DFT results

Compound	Case	Functional	Remark	Result
substitutional nitrogen impurity (N_O) in low-density (5.53 g cm⁻³) amorphous InGaZnO4	O site with Ga–O = 1.90 Å and In–O = 2.25, 2.25, 2.32 Å before defect formation	HSE06	a learned potential made the glass; not checked against measurements, and a related check on crystals missed; one site in one model	(+1/-1) level relative to the valence band maximum 1.76 eV
zinc-blende GeSi	Sr incorporated on the Ge sublattice	DD-RSH-CAM	not converged with the cell's size	(0/-1) level relative to the valence band maximum 0.42 eV; (0/-1) level's depth below the conduction band minimum 0.59 eV